* LaH2Br (space group R-3m, rhombohedral), at p = 1.5 GPa: HSE06+D3 lowest ω_opt(Γ) (< 0 if imaginary) 44.56 cm⁻¹
* Ti4CuAl3 (space group P4/mmm, tetragonal): PBEsol lowest ω_opt(Γ) (< 0 if imaginary) 100.3 cm⁻¹, 300 K lattice-scattering resistivity in the basal plane 18.91 uOhm cm, phonon resistivity ρph parallel to c at T = 300 K 48.38 uOhm cm, electron-phonon interaction constant lambda 0.282, electron MFP at 300 K 6.045 nm
* Ruddlesden-Popper Ba2SnO4 (space group I4/mmm), +1.5% shear strain between [001] and [100]: PBEsol lowest ω_opt(Γ) (< 0 if imaginary) 86.68 cm⁻¹
* ScAgTe2 (space group P-421m): PET-OMAD-S (machine-learned potential) lowest ω_opt(Γ) (< 0 if imaginary) 52.82 cm⁻¹